Task: estimate the rev-vdW-DF2 result for F/RuAl(110) (Al–Ru-terminated surface) (least tightly bound of 4 adsorbed F per cell (5.3 per nm²), on its energetically most favorable site, with the others kept on the surface).
Answer: z(F) − z(top atoms of clean surface) 1.42 Å, distance from the fluorine atom to its nearest aluminum neighbor 1.92 Å, distance from F to its nearest F neighbor in the adlayer 2.78 Å and net Bader charge of F -0.89 e